DFT results

Q: What does PET-OMat-S (machine-learned potential) give for a neutral calcium vacancy (V_Ca) in CaCuAl [I4/mmm] (30-atom supercell, referenced to the pure elements)?
A: The E_f is 2.3 eV.